First-principles data

GaN, N-on-Ga antisite defect (N_Ga), charge +1, spin 1/2, about C3v symmetry, nucleus: Ga with 4 N at 1.93 to 1.94 Å, 4.9 Å from the atom with the most spin by PBEsol on HSE06 geometries (remark: rough, as it's sensitive to the k-mesh; the isotropic part lacks core polarization) => ⁶⁹Ga isotropic hyperfine coupling 11.5 MHz, Ga-69 dipolar hyperfine constant A_dip (A∥ = A_iso + 2A_dip) 0.97 MHz